* rhombohedral bismuth sodium titanate (NaBiTi2O6) (R3): r2SCAN G-modulus 46 GPa, E-modulus 122 GPa
* monoclinic Ca2GaPt2 (C2/c): LDA G-modulus 38 GPa, E-modulus 101 GPa